We ran r2SCAN on ScRh3 in #139 and found that its first-neighbor distance r(Sc–Rh) is 2.71 Å and its closest Rh–Rh contact distance is 2.74 Å.
We ran r2SCAN+U on Bi2NiTiO6 in #146 and found that its energy above the convex hull is 27 meV/atom, its mass density is 8.26 g/cc and its formation energy E_f calculated with spin–orbit coupling (SOC) is -1.824 eV/atom.
We ran r2SCAN on UVSe3 in #62 and found that its magnetic moment per atom is 1.0 μB/atom.
When RaB4S7 in #31 is calculated with r2SCAN, the Vzz(Ra) is 5.43 ×10²¹ V/m² and the ηQ(Ra) is 0.68.
We ran r2SCAN on Sr2BiMnS5 in #36 and found that its C11 is 98.6 GPa, its C12 is 33.6 GPa, its C13 is 36.2 GPa, its C22 is 63.0 GPa, its C23 is 33.3 GPa and its C33 is 65.6 GPa.
We ran r2SCAN+rVV10 on YAsO3 in #148 and found that its Vzz(Y) is 1.96 ×10²¹ V/m², its ηQ(Y) is 0.00, its Vzz(As) is -28.5 ×10²¹ V/m², its ηQ(As) is 0.00, its absolute value of the nuclear quadrupole coupling constant of arsenic is 214 MHz and its frequency of the uppermost As NQR line is 107 MHz.
We ran r2SCAN on Zr5O2N5 in #8 and found that its first-neighbor distance r(Zr–N) is 2.06 Å and its first-neighbor distance r(Zr–O) is 2.12 Å.
We ran r2SCAN on Sr2Ga2Sn3 in #63 and found that its DOS(EF) (with SOC) is 0.43 per eV per atom.
When Ag2RuF6 in #128 is calculated with r2SCAN, the largest sphere-integrated spin magnetic moment is 1.13 μ_B, the splitting between spin-up and spin-down bands averaged over the top 1 eV of filled states is 0.003 eV, the mean spin splitting ⟨ΔEs⟩ of the empty bands (lowest 1 eV) is 0.005 eV and the energy change from the most favourable altermagnetic order to the most favourable competing order is 0.7 meV per magnetic atom.
When Ce3PuO8 in Cmmm is calculated with r2SCAN, the electron effective mass along [001] is 5.4 m_e, the electron mass parallel to the a-axis is 7.3 m_e and the electron m* (∥ b) is 11 m_e.
We ran r2SCAN on Hf2Bi in #12 and found that its C11 is 200 GPa, its C12 is 70.9 GPa, its C13 is 53.5 GPa, its C22 is 148 GPa, its C23 is 87.3 GPa and its C33 is 159 GPa.
When CaLu2O4 in #227 is calculated with r2SCAN, the bandgap pressure coefficient αP is 28.0 meV/GPa, the theoretical volume deformation potential of the band gap aV is -3.65 eV, the theoretical slope of the minimum direct gap vs. ln(V/V0) is -3.42 eV and the bulk modulus B is 130 GPa.
When NaScTe2 in #166 is calculated with r2SCAN+rVV10, the average volume per atom is 28 Å3/atom.
We ran r2SCAN on BeMoN2 in P63mc and found that its m*_DOS (electrons) is 2.0 m_e, its effective density of states for electrons at T = 300 K is 7.1e+19 cm⁻³, its splitting between the lowest and second-lowest conduction bands is 0.88 eV, its hole effective mass mh* is 0.50 m_e, its valence band DOS mass is 0.49 m_e and its 300 K effective density of valence-band states NV is 8.7e+18 cm⁻³.
We ran r2SCAN on SrFe2Si2 in #139 and found that its formation energy per atom is -0.3 eV/atom.
We ran r2SCAN+U on Co(BF4)F in #15 and found that its Néel transition temperature is 6.2 K, its molecular-field ordering temperature is 21 K, its θCW is -21 K, its magnon band width is 3.8 meV, its max. magnon speed is 2.0 km/s and its lowest spin-wave speed c_min is 0.43 km/s.
When K2YNpTe4 in #10 is calculated with r2SCAN+rVV10 shifted to the HSE06 gap, the theoretical E_onset − Eg is 0.23 eV, the direct absorption onset at α = 10 μm⁻¹ is 2.54 eV, the 589 nm absorption coefficient due to k-conserving transitions is 2.1 per μm and the ideal solar cell efficiency for a 0.5 μm thick absorber with direct absorption only is 21.1 %.
When ZnGa8Al6 in #147 is calculated with r2SCAN, the Fermi-level DOS projected onto Zn 3d orbitals (per eV per Zn atom) is 0.010, the Fermi-level DOS projected onto Ga 4s orbitals (per eV per Ga atom) is 0.063, the Fermi-level DOS projected onto Ga 4p orbitals (per eV per Ga atom) is 0.26 and the Fermi-level DOS projected onto Al 3p orbitals (per eV per Al atom) is 0.20.
We ran r2SCAN+rVV10 on Y4BiPTe2 in #10 and found that its first-neighbor distance r(Y–P) is 2.82 Å, its first-neighbor distance r(Y–Bi) is 3.03 Å and its first-neighbor distance r(Y–Te) is 3.05 Å.
We ran r2SCAN on SrPd5Te2 in #71 and found that its interband part of Im ε(ω) at a photon energy of 0.5 eV is 69, its interband part of Im ε(ω) at a photon energy of 0.75 eV is 37, its interband part of Im ε(ω) at a photon energy of 1 eV is 21, its interband part of Im ε(ω) at a photon energy of 1.25 eV is 14, its interband part of Im ε(ω) at a photon energy of 1.5 eV is 12 and its interband part of Im ε(ω) at a photon energy of 2 eV is 10.
When Ta2IrPd6 in C2/m is calculated with r2SCAN, the reflectance at 450 nm is 56 %, the reflectance at 550 nm is 55 %, the reflectance at 633 nm is 57 % and the reflectance at 650 nm is 57 %.
We ran r2SCAN on In3GaSn in #11 and found that its In 5s electron count per atom (filled states) is 1.3, its EF-referenced center of mass of the occupied In 5s partial DOS is -4.53 eV, its In 5p electron count per atom (filled states) is 1.6, its EF-referenced center of mass of the occupied In 5p partial DOS is -3.79 eV, its Ga 4s electron count per atom (filled states) is 1.3 and its EF-referenced center of mass of the occupied Ga 4s partial DOS is -5.65 eV.
We ran r2SCAN+U+rVV10 on NaTlMoCl6 in #163 and found that its magnitude of the Mo spin magnetic moment with spin-orbit coupling is 1.45 μ_B.
When BiHfSe in #12 is calculated with r2SCAN+rVV10, the L* is 73, the colour parameter a* is 1, the CIE b* is 4 and the CIELAB chroma C* is 4.
We ran r2SCAN on SrAgGe2 in #11 and found that its interband part of Im ε(ω) at a photon energy of 3 eV is 17 and its interband part of Im ε(ω) at a photon energy of 5 eV is 7.1.
We ran r2SCAN+U on K2MgPuCl6 in P21/c and found that its K 3p electron count per atom (filled states) is 5.9, its VBM-referenced center of mass of the occupied K 3p partial DOS is -15.88 eV, its Pu 6d electron count per atom (filled states) is 0.9, its VBM-referenced center of mass of the occupied Pu 6d partial DOS is -6.10 eV, its Pu 5f electron count per atom (filled states) is 6.0 and its VBM-referenced center of mass of the occupied Pu 5f partial DOS is -0.37 eV.
When Cu3SnS4 in P-43m is calculated with r2SCAN, the average Bader volume of Cu is 13.4 Å^3, the average Bader volume of Sn is 18.4 Å^3 and the average Bader volume of S is 23.7 Å^3.
We ran r2SCAN+rVV10 on LiN3O4·2H2O in #15 and found that its first-neighbor distance r(H–O) is 0.97 Å, its first-neighbor distance r(N–O) is 1.22 Å, its closest N–N contact distance is 1.37 Å and its first-neighbor distance r(Li–O) is 1.98 Å.
We ran r2SCAN on ScMgAgAl in #216 and found that its real part of the relative permittivity at 633 nm is -2.8 and its imaginary part of the dielectric function at 633 nm is 13.
We ran r2SCAN on BaCoIrAs2 in #119 and found that its C11 is 142 GPa, its C12 is 27.8 GPa, its C13 is 59.0 GPa, its C33 is 101 GPa, its C44 is 35.0 GPa and its C66 is 30.2 GPa.
When FeAgZn2 in P4/mmm is calculated with r2SCAN (remark: metallic, and in good metals electrons carry most of the heat), the bulk-to-shear modulus ratio is 3.60, the speed of sound (longitudinal) is 4.32 km/s, the transverse acoustic velocity is 1.94 km/s, the average sound velocity is 2.19 km/s, the Debye temperature is 270 K and the κ_min is 0.78 W/(m K).
We ran r2SCAN+U on Mg2CrO4 in #15 and found that its hole mass 11° off the bc-plane normal is 1.7 m_e, its hole eff. mass (b direction) is 11 m_e and its hole effective mass at 11° from the c axis is 15 m_e.